DFT results

PrMg2Ni7Al2 (R-3m), (01-15) surface, no spin | r²SCAN | workfunction 3.6 eV
hexagonal Th-Co compound Th$_7$Co$_3$ (P6$_3$mc) | r²SCAN | bulk elastic modulus 74 GPa